Compound & System & Method & Remark & Result \\
\hline
(111)-stacked superlattice of perovskite-structured SrTiO$_3$ and CaHfO$_3$ & 3 and 1 cation planes in turn, stress-free, space group R3, pseudocubic axes a ≤ b ≤ c, single domain at 0 K and fixed strain & LDA & the same calculation in r2SCAN+rVV10 missed its lab check; the cell is polar, so this may be a frozen ferroelectric's response; omits the quantum motion that keeps real SrTiO3 non-polar & k value normal to the layers between fields of ±1 MV/cm 63.5; polarization induced by 1 MV/cm (normal to the layers, in the stiffer sense) 4.83 μC/cm²; energy density stored at 1 MV/cm (normal to the layers, in the stiffer sense) 2.30 J/cm³; polarization induced by 1 MV/cm (normal to the layers, in the softer sense) 6.25 μC/cm²; energy density stored at 1 MV/cm (normal to the layers, in the softer sense) 3.28 J/cm³ \\
rutile TiO$_2$ with 2 Ga_Ti and 1 V_O per 8-f.u. cell & (101) film with in-plane lattice fixed to MoO$_2$, most favorable arrangement found, P1 symmetry, in the ideal rutile frame, one domain, fixed-cell response at 0 K & LDA & the same calculation in r2SCAN+rVV10 missed its lab check; for one orientation of the dopants; undoped rutile TiO2 comes out much too soft & out-of-plane dielectric constant between fields of ±1 MV/cm 52.6; field-induced polarization perpendicular to the film at 1 MV/cm, for the stiffer field polarity 4.56 μC/cm2; stored energy density at an out-of-plane field of 1 MV/cm in the stiffer direction 2.30 J/cm³ \\
yttrium- and chlorine-doped TiO$_2$ anatase (1 Y in place of titanium and 1 Cl in place of oxygen in 8 formula units) & single-domain Cm phase, lowest-energy configuration sampled, clamped at its stress-free lattice, 0 K, parent anatase axes ordered a ≤ b & r2SCAN+rVV10 with PBEsol's Born charges and ε∞ & this method missed its lab check; functionals give different space groups; the cell is polar, so this may be a frozen ferroelectric's response & secant permittivity along a between ±1 MV/cm 81.9; a-axis polarisation induced by a field of 1 MV/cm 7.17 μC/cm2; capacitive energy density at an a-axis electric field of 1 MV/cm 2.61 J/cm³ \\
SrTiO$_3$ (perovskite, 4 f.u. cell, 1 La in place of Sr, 1 Al in place of Ti) & single-domain (001) film at 0 K, biaxial strain of -3%, lowest-energy atomic arrangement found, space group P2, pseudocubic basis with a ≤ b, constant-strain values & r2SCAN+rVV10 with PBEsol's Born charges and ε∞ & this method missed its lab check; for one orientation of the dopants; omits the quantum motion that keeps real SrTiO3 non-polar & out-of-plane dielectric constant between fields of ±1 MV/cm 102; field-induced polarization perpendicular to the film at 1 MV/cm, for the stiffer field polarity 8.72 μC/cm2; stored energy density at an out-of-plane field of 1 MV/cm in the stiffer direction 4.00 J/cm³ \\
rutile TiO$_2$ with 2 La_Ti and 1 V_O per 8-f.u. cell & (001) film, +2% biaxial misfit strain, most stable of the configurations tested, P1 phase, ideal rutile frame with a ≤ b, mechanically clamped single domain at 0 K & PBEsol & the same calculation in r2SCAN+rVV10 missed its lab check; the rutile cell is partly reconstructed; the cell is polar, so this may be a frozen ferroelectric's response; undoped rutile TiO2 comes out much too soft & out-of-plane dielectric constant between fields of ±1 MV/cm 33.2; field-induced polarization perpendicular to the film at 1 MV/cm, for the stiffer field polarity 2.80 μC/cm2; stored energy density at an out-of-plane field of 1 MV/cm in the stiffer direction 1.39 J/cm³ \\
anatase-structured TiO$_2$–GeO$_2$ ordered as a (001) superlattice & 3 and 1 cation planes in turn, stress-free, space group P-4m2, the ideal anatase cell's axes a ≤ b, single domain at 0 K and fixed strain & PBEsol & the same calculation in r2SCAN+rVV10 missed its lab check & k value normal to the layers between fields of ±1 MV/cm 18.2; induced polarization perpendicular to the layers at E = 1 MV/cm 1.52 μC/cm2; energy storage density at 1 MV/cm perpendicular to the layers 0.77 J/cm³ \\
perovskite compound CaZrO$_3$ & (001) film at +3% biaxial strain, space group Cc, pseudocubic axes a ≤ b, single domain at 0 K and fixed strain & PBEsol & not checked against measurements & out-of-plane dielectric constant between fields of ±1 MV/cm 21.9; field-induced polarization perpendicular to the film at 1 MV/cm, for the stiffer field polarity 1.85 μC/cm2; stored energy density at an out-of-plane field of 1 MV/cm in the stiffer direction 0.93 J/cm³ \\
perovskite compound SrTiO$_3$ & (111) film at +0.5% biaxial strain, space group Cc, pseudocubic axes a ≤ b ≤ c, single domain at 0 K and fixed strain & LDA & the same calculation in r2SCAN+rVV10 missed its lab check; functionals disagree on how polar it is; seems to include a switch that may be irreversible; the cell is polar, so this may be a frozen ferroelectric's response; omits the quantum motion that keeps real SrTiO3 non-polar & out-of-plane dielectric constant between fields of ±1 MV/cm 285; field-induced polarization perpendicular to the film at 1 MV/cm, for the stiffer field polarity 17.75 μC/cm2; stored energy density at an out-of-plane field of 1 MV/cm in the stiffer direction 5.94 J/cm³ \\
coherent rutile TiO$_2$/ZrO$_2$ multilayer with periodic (100) stacking & 5 and 1 cation planes in turn, stress-free, space group P2, the ideal rutile cell's axes, single domain at 0 K and fixed strain & PBEsol & the same calculation in r2SCAN+rVV10 missed its lab check; the rutile cell can't hold a distortion that may lower it; functionals disagree on how polar it is; the cell is polar, so this may be a frozen ferroelectric's response; undoped rutile TiO2 comes out much too soft & k value normal to the layers between fields of ±1 MV/cm 101; induced polarization perpendicular to the layers at E = 1 MV/cm 8.88 μC/cm2; energy storage density at 1 MV/cm perpendicular to the layers 4.37 J/cm³ \\
(Ga, Ta) co-doped rutile TiO$_2$ with 1 Ga and 1 Ta on Ti sites in 16 formula units & lowest arrangement found, stress-free, space group Fmmm, the ideal rutile cell's axes a ≤ b, single domain at 0 K and fixed strain & r2SCAN+rVV10 with PBEsol's Born charges and ε∞ & this method missed its lab check; undoped rutile TiO2 comes out much too soft & dielectric constant along b between fields of ±1 MV/cm 188; induced polarization ΔP along b at E = 1 MV/cm 16.53 μC/cm2; stored energy density at 1 MV/cm along the b axis 6.94 J/cm³ \\
anatase TiO2 with 1 Mg for Ti and 2 interstitial H in 8 formula units & lowest arrangement found, stress-free, space group P1, the ideal anatase cell's axes a ≤ b, single domain at 0 K and fixed strain & PBEsol & the same calculation in r2SCAN+rVV10 missed its lab check & dielectric constant along b between fields of ±1 MV/cm 63.1; induced polarization ΔP$_b$ at 1 MV/cm (E ∥ b, polarity with the weaker response) 5.17 μC/cm2; dielectric energy density at 1 MV/cm applied in the less easily polarised sense of the b axis 2.46 J/cm³; b-axis polarization induced by a 1 MV/cm field of the softer polarity 5.83 μC/cm2; stored energy density U under an electric field of 1 MV/cm in the more polarizable sense along b 2.81 J/cm³ \\
rutile TiO2 with 2 Er for Ti and 1 O vacancy in 16 formula units & lowest arrangement found, stress-free, space group P1, the ideal rutile cell's axes a ≤ b, single domain at 0 K and fixed strain & r2SCAN+rVV10 with PBEsol's Born charges and ε∞ & this method missed its lab check; the rutile cell can't hold a distortion that may lower it; the field probably drives it into or near another form; the cell is polar, so this may be a frozen ferroelectric's response; undoped rutile TiO2 comes out much too soft & secant permittivity along c between ±1 MV/cm 194; field-induced polarization at 1 MV/cm along c (stiffer field polarity) 10.47 μC/cm2; stored energy density at 1 MV/cm along c (stiffer field polarity) 4.98 J/cm³; induced polarization at 1 MV/cm in the softer direction along the c axis 23.66 μC/cm2; energy storage density at 1 MV/cm in the softer direction along the c axis 11.34 J/cm³ \\
rutile TiO2 & (001) film at +3% biaxial strain, space group I-4, the ideal rutile cell's axes a ≤ b, single domain at 0 K and fixed strain & PBEsol & the same calculation in r2SCAN+rVV10 missed its lab check; undoped rutile TiO2 comes out much too soft & out-of-plane dielectric constant between fields of ±1 MV/cm 235; out-of-plane polarization change ΔP$_⊥$ under an applied field of 1 MV/cm 20.73 μC/cm2; out-of-plane W$_{st}$ at 1 MV/cm 10.85 J/cm³ \\
perovskite SrTiO3 with 1 Hf for Ti in 4 formula units & (001) film at +2% biaxial strain, space group P1, pseudocubic axes a ≤ b, single domain at 0 K and fixed strain & r2SCAN+rVV10 with PBEsol's Born charges and ε∞ & this method missed its lab check; for one orientation of the dopants; seems to include a switch that may be irreversible; the cell is polar, so this may be a frozen ferroelectric's response; omits the quantum motion that keeps real SrTiO3 non-polar & out-of-plane dielectric constant between fields of ±1 MV/cm 146; field-induced polarization perpendicular to the film at 1 MV/cm, for the stiffer field polarity 5.65 μC/cm2; stored energy density at an out-of-plane field of 1 MV/cm in the stiffer direction 2.51 J/cm³ \\
La/Sc co-substituted Sr$_3$Ti$_2$O$_7$ (Ruddlesden-Popper phase, 1 La replacing Sr and 1 Sc replacing Ti in 2 f.u.) & lowest arrangement found, stress-free, space group P1, the ideal Ruddlesden-Popper cell's axes a ≤ b, single domain at 0 K and fixed strain & LDA & the same calculation in r2SCAN+rVV10 missed its lab check; the cell is polar, so this may be a frozen ferroelectric's response & secant permittivity along a between ±1 MV/cm 68.6; electric-field-induced polarisation at 1 MV/cm along the stiffer of the ±a directions 5.58 μC/cm2; stored energy density at 1 MV/cm along a (stiffer field polarity) 2.66 J/cm³; induced polarization along the a axis at 1 MV/cm for the softer field polarity 6.39 μC/cm2; W$_{st}$ (1 MV/cm, E ∥ a, softer sense) 3.17 J/cm³ \\
a (100) superlattice of rutile TiO2 and SnO2 & 3 and 3 cation planes in turn, stress-free, space group P2, the ideal rutile cell's axes, single domain at 0 K and fixed strain & PBEsol & the same calculation in r2SCAN+rVV10 missed its lab check; the cell is polar, so this may be a frozen ferroelectric's response; undoped rutile TiO2 comes out much too soft & k value normal to the layers between fields of ±1 MV/cm 21.8; induced polarization perpendicular to the layers at E = 1 MV/cm 1.85 μC/cm2; energy storage density at 1 MV/cm perpendicular to the layers 0.92 J/cm³ \\